Crystal	Space group	Functional	log-log slope of magnetic moment versus volume	Inverse volume compressibility [GPa]	measured
Cr1 Mn1 V2	P4/mmm	r2SCAN meta-GGA	3.51	104	-
V3WCr4	P4/mmm	r2SCAN meta-GGA	5.87	170	-
Ca4 Ge1 Ir1	C2/c	r2SCAN meta-GGA	-3.18	35.4	-
Ge4 La3 Mg4	Immm	r2SCAN meta-GGA	0.81	60.5	-
Cr1 Sn1 Te3	P2₁/m	r2SCAN+rVV10	0.33	31.1	-
B2 C1 Ce1	R3̄m	r2SCAN meta-GGA	4.59	154	-
Fe2RhIr6	P-1	r2SCAN meta-GGA	0.90	301	-
Ir1 Mn1 O6 Rh1	P3̄1c	r2SCAN+U	1.59	101	-
EuCuGa3	I4mm	r2SCAN meta-GGA	0.04	73.6	-
ordered Hf₀.₅Zr₀.₅Ta₂	F4̄3m	r2SCAN meta-GGA	7.63	150	-
Fe	R3̄m	r2SCAN meta-GGA	0.61	151	Fe (bcc, Im-3m): bulk modulus 160 GPa
Y5Sc4Pt4	I4/m	r2SCAN meta-GGA	2.02	83.8	-
MnNiZn2	I4/mmm	r2SCAN meta-GGA	0.92	113	-
Hf3 Mn1 Se6	R3̄	r2SCAN meta-GGA	0.41	53.2	-
Rh3 Ru1 V2	P2/m	r2SCAN meta-GGA	4.87	260	-
Ge1 Ni4 V1	C2/m	r2SCAN meta-GGA	5.08	218	-